Simulation summary

formula  space group  system  functional  plasma energy of the conductivity under 0.5 eV by DMFT [eV]
FeMnLaSi2  No. 119  -  r²SCAN+DMFT at 600 K with a fixed double counting, paramagnetic, from the conductivity under 0.5 eV  3.16
Fe6ScGe4  No. 166  -  r²SCAN+DMFT at 600 K with a fixed double counting, paramagnetic, from the conductivity under 0.5 eV  3.77
TiHf2N3  No. 164  double counting: following, bands: r2scan, kelvin: 600, wavelength: 5000  r²SCAN+DMFT at 600 K with no U on the anions, paramagnetic, from the conductivity under 0.5 eV  7.53
Ti5N4  No. 87  -  r²SCAN+DMFT at 600 K with no U on the anions, paramagnetic, from the conductivity under 0.5 eV  4.46